{"formula": "Al4BaO7", "sg": "Pmn21", "case": "substitutional thulium impurity at the barium site (Tm_Ba)", "xc": "r2SCAN with HSE06 band edges", "remark": "further charges may be stable", "emission width at 300 K (hole capture at charge 0) [eV]": 0.63}
{"formula": "CdIn2SiAs4", "sg": "I-42m", "case": "(102) surface, ending in As over CdIn2SiAs2", "xc": "r2SCAN+rVV10", "surface energy [J/m²]": 0.74}
{"formula": "6H-perovskite Ba3CaO9Ru2 (10-10)", "case": "terminated by a half layer of Ba2Ca2 over O", "xc": "DFT (r2SCAN)", "moment within spheres of topmost atoms (Ru) [μB]": 1.42}
{"formula": "Hf3Ge2", "sg": "P4/mbm", "case": "dilute B solute on Ge's site", "xc": "DFT (r2SCAN)", "remark": "with a chemical potential of -1.13 eV for the replaced atom", "heat of solution from its element [eV]": 0.09}
{"formula": "ordered MgSn0.5Ge0.5P2", "sg": "I-4", "case": "vacancy on the tin sublattice (V_Sn)", "xc": "hybrid DFT (HSE06)", "remark": "further charges may be stable", "transition level above valence band (+2/+1) [eV]": 0.73, "transition level below conduction band (+2/+1) [eV]": 1.55, "transition level above valence band (+1/0) [eV]": 0.80, "transition level below conduction band (+1/0) [eV]": 1.47, "transition level above valence band (0/-2) [eV]": 2.00, "transition level below conduction band (0/-2) [eV]": 0.27}
{"formula": "TaSe3", "sg": "P21/m", "xc": "r2SCAN+rVV10", "layer spacing in the crystal [Å]": 9.50, "shortest contact between layers [Å]": 3.37}
{"formula": "α-quartz SiO2", "sg": "P3221", "case": "As on Si's site next to C on Si's site", "xc": "DFT (r2SCAN)", "binding energy (positive if they attract) (As_Si(+1) + C_Si(0) → As_Si–C_Si(+1)) [eV]": 0.54}
{"formula": "BaO14P4Rh2 (001)", "sg": "P-1", "case": "terminated by O over O, from the bulk band edges", "xc": "DFT (r2SCAN)", "ionization potential [eV]": 8.16}